When H2 adsorbed on methylated amorphous SiO2 (a model of SiOCH), with 2.8 Si-CH3 and 1.4 OH per nm², carrying the product of Mo(CO)6 → Mo(CO)5* + CO (surface cell area 1.45 nm²) is calculated with rev-vdW-DF2//r2SCAN+rVV10 (remark: not checked against measurements; one patch of a glass that a learned potential made; the slab may have a lower form), the E_ads of the molecule (negative = bound) is -0.08 eV.
We ran optB88-vdW//r2SCAN+rVV10 on RuO4 adsorbed on a full inhibitor layer of benzotriazole (bound by benzotriazole + NH2* → C6H4N3* + NH3; 3.4 per nm²) on amorphous Si3N4 with 4.3 NH2 and 4.3 NH per 100 Å² of surface (surface cell area 1.16 nm²) (remark: not checked against measurements; one patch of a glass that a learned potential made; the slab has a lower form) and found that its E_ads of the molecule (negative = bound) is -0.78 eV.